Computed values

Crystal	Symmetry	Case	Functional	Remark	Energy difference ΔE with respect to the R3 arrangement having 75% dissimilar-atom pairs [meV per atom]
In$_2$GaAlS$_6$	R3	R3 order with 100% unlike pairs	DFT (PBEsol)	-	0.565
Ga2ScAlO6	R3	R3 order with 100% unlike pairs	r2SCAN meta-GGA	doubtful: it includes the strain energy of another functional's geometry	4.250